When a neutral Li vacancy in a sheet of Li2TeI6 (63-atom cell) is calculated with DFT (LDA), the work function Φ is 6.49 eV.
When Zn substituting for In in MgPt2In (P4/mmm) (1 in 8) is calculated with DFT-PBEsol, the substitution energy E_sub is -0.22 eV.
We ran DFT-PBEsol on a neutral Si vacancy in LaAuSi (P63/mmc) (24-atom cell) and found that its density of electronic states g(E) within roughly 0.4 eV on either side of the Fermi level is 0.642 states/eV per atom.
We ran DFT-r2SCAN on a (10-10) slab of Sc2Au3In (P-3m1, No. 164) (8.2 Å thick layer) and found that its density of electronic states g(E) within roughly 0.2 eV on either side of the Fermi level is 0.542 states/eV per atom.
When a thin (100)-oriented layer of CaMgSb2 (~9 Å slab cut parallel to {100} of the tetragonal parent structure, with Zn occupying the outermost Mg sites) is calculated with DFT-PBEsol, the average nearest-neighbor distance ⟨dNN⟩ is 2.877 Å, the thickness between the outermost atoms is 7.367 Å and the shortest interatomic distance between a substituted site and the remainder of the film is 2.605 Å.
We ran DFT-HSE06 on ScAg3As2O7N (Cm, No. 8) (dopants on mutually distant sites) and found that its length of lattice vector a is 16.40 Å, its lattice constant b is 5.781 Å, its lattice constant c is 9.132 Å and its closest separation of the N atom pair is 4.116 Å.
When a neutral interstitial O atom (O(i)) in Ga4Al4NP7 (Cm, No. 8) (simulation box of 32 atoms) is calculated with DFT-r2SCAN, the max. displacement of host atoms is 0.545 Å.
We ran HSE06+D3(BJ) on TiVCl6 (C2/m, No. 12) and found that its computed largest spacing between adjacent energy levels near the Fermi level is 1.399 eV, its computed HOMO-LUMO gap is 1.399 eV and its largest local magnetic moment (spin contribution) is 2.324 μB.
When FeRhS4 (P2_1/c, No. 14) is calculated with DFT-PBEsol, the ΔEf is -0.63 eV/atom.
We ran SevenNet-l3i5 (machine-learned potential) on VPd (P4/mmm) and found that its cell volume per atom is 14.1 Å³ per atom.
When Ga2Al2PSb3 (Cm) is calculated with DFT-r2SCAN, the density of electronic states g(E) within roughly 0.4 eV on either side of the Fermi level is 0.048 states/eV per atom.
When the (010) surface of Pd4Au5 (Immm) (8.5 Å film) is calculated with DFT-HSE06, the work function Φ is 4.96 eV.
When rutile vanadium(IV) oxide (P4_2/mnm, No. 136) is calculated with EV93, the density of electronic states g(E) within roughly 0.4 eV on either side of the Fermi level is 0.509 states/eV per atom, the spin polarisation in the vicinity of the Fermi level is 97.13 % and the largest local magnetic moment (spin contribution) is 1.102 μB.
When Br on the Te site (Br(Te)) in KMgTlSiTe4 (I222, No. 23) (sublattice concentration 1/16) is calculated with DFT-PBEsol, the substitution energy E_sub is -0.21 eV.
We ran PET-OMat-S (machine-learned potential) on substitutional vanadium in elemental chromium (Im-3m, No. 229) (sublattice concentration 1/32) and found that its substitution energy E_sub is -0.28 eV.
We ran DFT-r2SCAN on the (11-20) surface of Ba2CdZnO2S2 (P3m1) (6.1 Å film) and found that its CBM depth below vacuum is 2.06 eV.
We ran DFT-PBEsol on a (010) slab of PbSnSSe (Cm, No. 8) (10.6 Å thick layer) and found that its ionization potential (IP) is 4.82 eV.
When Al2B2PSb3 (P1, No. 1) is calculated with DFT-HSE06, the computed electronic band gap is 0.59 eV.
When Ge substituting for In (site 3 of 4) in In4Al4P7As (Pm) (1 in 8) is calculated with DFT-r2SCAN, the length of lattice vector a is 6.997 Å, the lattice constant b is 4.016 Å, the lattice constant c is 13.36 Å, the average distance from the dopant site to its 4 nearest neighbors is 2.475 Å and the volumetric strain based on volume per atom is -0.834 %.
When a (100) slab of Ag2AlF5 (Immm, No. 71) (9.2 Å thick layer) is calculated with SOGGA, the ionization potential (IP) is 6.11 eV.
We ran DFT-HSE06 on the (11-20) surface of MgCd2ZnS4 (R3m) (4.0 Å film) and found that its average nearest-neighbor distance ⟨dNN⟩ is 2.359 Å, its slab thickness d between the centres of the outermost atoms is 2.436 Å and its minimum nearest-neighbour distance is 2.233 Å.
When neutral antisite Cs on the K sublattice (Cs(K)) (site 2 of 2) in CsK2YI6 (R3, No. 146) (simulation box of 30 atoms) is calculated with DFT-r2SCAN, the computed largest spacing between adjacent energy levels near the Fermi level is 3.787 eV and the computed HOMO-LUMO gap is 3.787 eV.
When Pb substituting for Nb in Mg4ZrNb3N8 (R-3m) (1 in 6) is calculated with DFT-r2SCAN, the density of electronic states g(E) within roughly 0.4 eV on either side of the Fermi level is 0.273 states/eV per atom.
We ran PET-OMat-S (machine-learned potential) on a neutral Si vacancy (V(Si)) (site 5 of 6) in ordered Sn0.125Ge0.125Si0.75 (P3m1, No. 156) (pure-element reservoirs, 32-atom supercell) and found that its formation enthalpy is 1.72 eV.
We ran DFT-PBEsol on a thin (001)-oriented layer of TaRh (~11 Å slab cut parallel to {0001} of the hexagonal parent structure, with Co occupying the outermost Rh sites) and found that its work function Φ is 4.42 eV.
When HfZrBi (Pnma, No. 62) is calculated with SevenNet-l3i5 (machine-learned potential), the lowest q = 0 optical phonon frequency ν_opt (minus sign if imaginary) is 44.40 1/cm.
When As substituting for S in V2CS2 (R-3m) (1 in 14) is calculated with vdW-DF3-opt1 (remark: doubtful: it includes the strain energy of another functional's geometry), the substitution energy E_sub is 1.34 eV.
We ran DFT (LDA) on a sheet of ScSeCl (Pmmn) (3 layers) (remark: doubtful) and found that its electron effective mass is 0.69 m₀.
We ran DFT-HSE06 on a (11-20) film of V2AlC (about 7 Å thick (on the ordered crystal's own axes), with In for the outermost Al) and found that its work function Φ is 3.67 eV.
When a (010) slab of In3GaP3Sb (Amm2, No. 38) (16.7 Å thick layer) is calculated with DFT-HSE06, the E_surf is 0.71 J m-2.
When LaY5SbAs5 (P1) is calculated with WC (remark: doubtful: it includes the strain energy of another functional's geometry), the ΔEf is -1.54 eV/atom.
When N on the O site (N(O)) (3-fold site) in β-cobaltous sulfate (sublattice concentration 1/32) is calculated with DFT-PBEsol (remark: not the ground state), the net spin magnetization integrated over the cell is 23 μB and the largest local magnetic moment (spin contribution) is 2.542 μB.